First-principles data

the gas-phase abstraction Cu(hfac)(vtms) + CH3 → Cu(Si(CH2)(CH3)2(CHCH2))(hfac) + CH4 (hfac: hexafluoroacetylacetonate, vtms: vinyltrimethylsilane, SiC5H12) was studied in ωB97X-D3(BJ), where its Hirshfeld charge on the Cu in the first product equals 0.54 e, its C-H distance (new bond in the second product) equals 1.10 Å, its C-H Mayer bond order (new bond in the second product) equals 1.00 and its Hirshfeld charge on the C in the second product equals -0.17 e.